Crystal & Case & Method & Remark & Lower limit of log10 of the uptake rate on F-covered TiN over that on SiO2 (250 °C) & Upper limit of log10 of the uptake rate on F-covered TiN over that on SiO2 (250 °C) \\
\hline
TiN(111), with a full layer of F in the places of the next N versus amorphous SiO2 with 4.1 OH per nm² & initial uptake of tricarbonyl(trimethylenemethane)ruthenium after the inhibitor (dimethylamino)trimethylsilane (100 Pa; a layer with a one-molecule gap in each cell wherever it stays), precursor at 10 Pa & transition-state theory on optB88-vdW//r2SCAN+rVV10 (no better than guessing on published processes) & r2SCAN+rVV10 missed its lab check on sticking probabilities; first steps on ideal surfaces, not a film's selectivity; one patch of a glass that a learned potential made; the limits are for a further step that takes 1 s or no time; the reference surface relaxed to a lower form; the slab has a lower form; this approach missed its lab check on selectivity; uptake on F-covered TiN may be too high; uptake on SiO2 is rough & -2.2 & -0.1 \\